Q: What does HSE12 give for the (111) surface of K2Po (Fm-3m) (9.6 Å film)?
A: The calculated direct band gap is 2.592 eV.

Q: What does DFT (PBEsol) give for PtMgO3 (R3c)?
A: The calculated direct band gap is 1.287 eV.

Task: estimate the HISS result for a (001) thin film of Sn2CaTe3 (about 13 Å thick ({110} on the underlying cubic axes)).
Answer: calculated direct band gap 0.750 eV

Task: estimate the r2SCAN meta-GGA result for Ga3NPAs(100) (Imm2) (5.5 Å film).
Answer: calculated direct band gap 0.244 eV

Task: estimate the HSEsol result for GaCuOS(001) (P21/c) (14.7 Å film).
Answer: calculated direct band gap 1.789 eV

Task: estimate the HSE12 result for AlBa2SiP (P21/m).
Answer: calculated direct band gap 1.007 eV

Q: What does HSE06 hybrid DFT give for ordered In0.5Al0.5Se(110) (P-1) (14.1 Å film)?
A: The calculated direct band gap is 1.692 eV.

Task: estimate the HSE06 hybrid DFT result for the (11-20) face of Tl2GeF6 (thallium hexafluorogermanate) (P-3m1) (11.6 Å film).
Answer: calculated direct band gap 5.972 eV